{"formula": "Co at the (10-13)[1-210] symmetric tilt grain boundary in hcp Ru", "case": "one solute atom per 0.67 nm²", "xc": "DFT-r2SCAN", "remark": "only its sign was checked against measurements; the host has moments that may be an artifact", "Rice-Wang change in cleavage work per impurity atom (negative when embrittling), impurity at its minimum-energy site on either cleaved surface [eV]": -0.44, "areal change in separation energy caused by the solute, for the most favorable site on either fracture surface [J/m²]": -0.11}
{"formula": "B interstitial located at the Sigma 11 (113)[1-10] symmetric tilt boundary in fluorite NiSi₂", "case": "A = 0.72 nm² per solute", "xc": "DFT-r2SCAN", "remark": "not checked against measurements", "Rice-Wang change in work of separation per solute atom, solute left in its as-cleaved position (negative if embrittling) [eV]": 0.82, "change in work of separation per area, solute retained at the site exposed by cleavage [J/m²]": 0.18, "ΔE_seg,FS of an interstitial solute from bulk NiSi₂, no solute repositioning after cleavage (negative if bound) [eV]": -2.37}
{"formula": "boron interstitial solute in the (101)[010] symmetric tilt grain boundary of the θ-CuAl₂ phase", "case": "A = 0.92 nm² per solute", "xc": "DFT-PBEsol", "remark": "not checked against measurements; a lower structure of the clean boundary exists", "Rice-Wang change in cleavage work per impurity atom (negative when embrittling), impurity at its minimum-energy site on either cleaved surface [eV]": 0.03}
{"formula": "Cu substituting for Al at the Σ3 (112)[1-10] symmetric tilt grain boundary in CsCl-type NiAl", "case": "one solute atom per 0.80 nm²", "xc": "DFT-PBEsol", "remark": "not checked against measurements", "Rice-Wang change in cleavage work per impurity atom (negative when embrittling), impurity at its minimum-energy site on either cleaved surface [eV]": 0.25}
{"formula": "Si impurity at the bcc-Mo Σ11(113)[1-10] STGB", "case": "A = 0.99 nm² per solute", "xc": "DFT-PBEsol", "remark": "only its sign in r2SCAN was checked against measurements", "Rice-Wang change in work of separation per solute atom, solute left in its as-cleaved position (negative if embrittling) [eV]": -0.25}
{"formula": "Ag solute at a Σ27 [1-10](115) symmetric tilt GB in FCC Cu", "case": "A = 1.00 nm² per solute", "xc": "RPBE", "remark": "only its sign in r2SCAN was checked against measurements", "Rice-Wang change in cleavage work per impurity atom (negative when embrittling), impurity at its minimum-energy site on either cleaved surface [eV]": -0.27}
{"formula": "Si at the Rh(111)/α-quartz SiO₂(0001) coincidence interface with O-terminated SiO₂", "case": "1 solute per 0.81 nm², 13:4 surface unit cell match, twist angle 13.9°, SiO₂ strain -1.5% and -1.5%", "xc": "DFT-r2SCAN", "remark": "this method missed its lab check; an idealized interface, with no sites tried inside the SiO2; a lower, rearranged form isn't counted; the host has moments that may be an artifact; the fracture surfaces are metastable; the bare oxygen-rich face may have a lower form", "change in Griffith work of interfacial separation per solute atom (Rice-Wang, negative if embrittling), solute on the rhodium fracture surface [eV]": 0.41, "change in the Griffith work of interfacial separation due to the solute (solute on the Rh fracture surface) [J/m²]": 0.08}
{"formula": "Al substituting for Ti at the (131) twin boundary in C54 TiSi2", "case": "one solute atom per 0.73 nm², with a the shortest axis and c the longest", "xc": "RPBE", "remark": "not checked against measurements", "Rice-Wang change in work of separation per solute atom, solute left in its as-cleaved position (negative if embrittling) [eV]": -0.35}
{"formula": "As substituting for Si at the coherent interface of C54 TiSi2(001) with O-terminated α-quartz SiO2(0001)", "case": "one solute atom per 0.59 nm², matched at 1:1 surface cells, rotated by 0.1°, SiO2 strained by -2.9% and -3.4%, with a the shortest axis and c the longest", "xc": "DFT-r2SCAN", "remark": "this method missed its lab check; an idealized interface, with no sites tried inside the SiO2; the host has moments that may be an artifact; the conductor would break within itself first; the fracture surfaces are metastable; the bare oxygen-rich face may have a lower form", "free-surface minus interface segregation energy per solute atom (Rice-Wang, negative = embrittling), with the solute on the TiSi₂ fracture surface [eV]": -0.58, "areal change in work of separation caused by the solute (negative if embrittling), solute on the TiSi₂ fracture surface [J/m²]": -0.16}
{"formula": "interfacial Al in the Cu(111)/N-TaN(0001) coincidence interface (N-terminated TaN, WC structure type)", "case": "1 solute per 0.66 nm², 4:3 surface unit cell match, twist angle 30°, TaN strain -0.6% and -0.6%", "xc": "DFT-PBEsol", "remark": "the same calculation in r2SCAN missed its lab check; an idealized interface, with no sites tried inside the TaN; the fracture surfaces are metastable", "free-surface minus interface segregation energy per solute atom (Rice-Wang, negative = embrittling), with the solute on the TaN fracture surface [eV]": -0.35}
{"formula": "Si substituting for Al at the coincidence interface of NiAl(110) with bcc Ta(110)", "case": "one solute atom per 0.70 nm², matched at 2:3 surface cells, rotated by 0°, Ta strained by 0.1% and 0.1%", "xc": "DFT-r2SCAN", "remark": "this method missed its lab check; an idealized interface, with no sites tried inside the Ta; the conductor would break within itself first", "free-surface minus interface segregation energy per solute atom (Rice-Wang, negative = embrittling), with the solute on the NiAl fracture surface [eV]": 0.05, "areal change in work of separation caused by the solute (negative if embrittling), solute on the NiAl fracture surface [J/m²]": 0.01}
{"formula": "interstitial C atom at the coincidence interface formed by the Al₃Sc(111) and Ti(0001) surfaces", "case": "solute coverage 1 atom per 0.87 nm², 1:4 coincidence cell, 0° rotation, Ti strained -1.6% and -1.6%", "xc": "DFT-r2SCAN", "remark": "this method missed its lab check; an idealized interface, with no sites tried inside the Ti; a lower, rearranged form isn't counted; the conductor would break within itself first", "free-surface minus interface segregation energy per solute atom (Rice-Wang, negative = embrittling), with the solute on the Al₃Sc fracture surface [eV]": 0.80, "areal change in work of separation caused by the solute (negative if embrittling), solute on the Al₃Sc fracture surface [J/m²]": 0.15}
{"formula": "interstitial N at the C54-TiSi₂(001)/Ti-terminated TiN(111) coincidence interface", "case": "1 solute per 1.38 nm², 7:19 surface-cell coincidence, twist 4.2°, TiN strain -3.1% and -3.6%, axes set so that a < b < c", "xc": "RPBE", "remark": "the same calculation in r2SCAN missed its lab check; an idealized interface, with no sites tried inside the TiN; the host has moments that may be an artifact; the interface was relaxed in a higher electronic state; the conductor would break within itself first", "free-surface minus interface segregation energy per solute atom (Rice-Wang, negative = embrittling), with the solute on the TiSi₂ fracture surface [eV]": -0.13}
{"formula": "Sn at the Cu(111)/β-Si₃N₄(0001) coincidence interface", "case": "1 solute per 0.50 nm², 9:1 surface unit cell match, twist angle 0°, Si₃N₄ strain -0.3% and -0.3%", "xc": "DFT-r2SCAN", "remark": "this method missed its lab check; an idealized interface, with no sites tried inside the Si3N4; the conductor would break within itself first; the fracture surfaces are metastable; includes a transfer of charge that parted faces wouldn't have", "free-surface minus interface segregation energy per solute atom (Rice-Wang, negative = embrittling), with the solute on the Si₃N₄ fracture surface [eV]": -0.71, "areal change in work of separation caused by the solute (negative if embrittling), solute on the Si₃N₄ fracture surface [J/m²]": -0.23}
{"formula": "N at the coincidence interface of Ir(111) with β-Si3N4(0001)", "case": "one solute atom per 1.60 nm², matched at 25:3 surface cells, rotated by 30°, Si3N4 strained by 3.2% and 3.2%", "xc": "DFT-r2SCAN", "remark": "this method missed its lab check; an idealized interface, with no sites tried inside the Si3N4", "change in Griffith work of interfacial separation per solute atom (Rice-Wang, negative if embrittling), solute on the iridium fracture surface [eV]": -0.61, "change in the Griffith work of interfacial separation due to the solute (solute on the Ir fracture surface) [J/m²]": -0.06}
{"formula": "copper at the Σ9 (114)[1-10] symmetric tilt grain boundary in fcc rhodium", "case": "A = 1.23 nm² per solute", "xc": "DFT-r2SCAN", "remark": "only its sign was checked against measurements; the host has moments that may be an artifact; the fracture surfaces are metastable", "Rice-Wang change in cleavage work per impurity atom (negative when embrittling), impurity at its minimum-energy site on either cleaved surface [eV]": -0.39, "areal change in separation energy caused by the solute, for the most favorable site on either fracture surface [J/m²]": -0.05}
{"formula": "Al at the coincidence interface of Cu(111) with Ti(0001)", "case": "one solute atom per 0.66 nm², matched at 4:3 surface cells, rotated by 30°, Ti strained by -0.6% and -0.6%", "xc": "DFT-PBEsol", "remark": "the same calculation in r2SCAN missed its lab check; an idealized interface, with no sites tried inside the Ti; the conductor would break within itself first", "change in Griffith work of interfacial separation per solute atom (Rice-Wang, negative if embrittling), solute on the titanium fracture surface [eV]": 0.75}
{"formula": "nitrogen solute at the Σ5 (210)[001] coincidence-site-lattice symmetric tilt boundary in bcc tungsten", "case": "A = 0.90 nm² per solute", "xc": "DFT-PBEsol", "remark": "only its sign in r2SCAN was checked against measurements", "Rice-Wang change in cleavage work per impurity atom (negative when embrittling), impurity at its minimum-energy site on either cleaved surface [eV]": -1.02}
{"formula": "Si-site Sb at the symmetric tilt grain boundary with (112) boundary plane and [1-10] tilt axis in C11b WSi₂", "case": "A = 0.82 nm² per solute", "xc": "DFT-PBEsol", "remark": "not checked against measurements", "Rice-Wang change in cleavage work per impurity atom (negative when embrittling), impurity at its minimum-energy site on either cleaved surface [eV]": -1.89}
{"formula": "B solute atom at the Σ3 (112) symmetric tilt grain boundary about [1-10] in fcc Ir", "case": "A = 0.72 nm² per solute", "xc": "DFT-r2SCAN", "remark": "only its sign was checked against measurements", "Rice-Wang change in cleavage work per impurity atom (negative when embrittling), impurity at its minimum-energy site on either cleaved surface [eV]": -0.49, "areal change in separation energy caused by the solute, for the most favorable site on either fracture surface [J/m²]": -0.11}
{"formula": "interstitial carbon at the coincidence boundary between NiAl(110) and the O-terminated (0001) surface of α-quartz SiO₂", "case": "1 solute per 1.74 nm², 15:8 surface unit cell match, twist angle 30°, SiO₂ strain 2.9% and 0.8%", "xc": "DFT-PBEsol", "remark": "the same calculation in r2SCAN missed its lab check; an idealized interface, with no sites tried inside the SiO2; the partner has distorted; the conductor would break within itself first; the fracture surfaces are metastable; the bare oxygen-rich face may have a lower form", "free-surface minus interface segregation energy per solute atom (Rice-Wang, negative = embrittling), with the solute on the NiAl fracture surface [eV]": -0.28}
{"formula": "interstitial H at the coincidence interface of B20 CoSi(001) with two sheets of graphene", "case": "one solute atom per 0.77 nm², matched at 4:15 surface cells, rotated by 15°, graphene strained by 0.8% and -3%", "xc": "rev-vdW-DF2", "remark": "the same calculation in r2SCAN missed its lab check; an idealized interface, with no sites tried inside the graphene; the interface was relaxed in a higher electronic state", "free-surface minus interface segregation energy per solute atom (Rice-Wang, negative = embrittling), with the solute on the CoSi fracture surface [eV]": -0.16}
{"formula": "Ru_Al at the Σ3 (112)[1-10] STGB in CsCl-type IrAl", "case": "A = 0.88 nm² per solute", "xc": "DFT-PBEsol", "remark": "not checked against measurements", "Rice-Wang change in cleavage work per impurity atom (negative when embrittling), impurity at its minimum-energy site on either cleaved surface [eV]": 0.26}
{"formula": "S-for-Ni substitution at the CSL interface of NiAl(110) and 3C-SiC(111) (Si-terminated)", "case": "1 solute per 1.16 nm², 10:14 surface unit cell match, twist angle 10.9°, SiC strain 1.4% and -0.6%", "xc": "DFT-PBEsol", "remark": "the same calculation in r2SCAN missed its lab check; an idealized interface, with no sites tried inside the SiC", "free-surface minus interface segregation energy per solute atom (Rice-Wang, negative = embrittling), with the solute on the NiAl fracture surface [eV]": -1.00}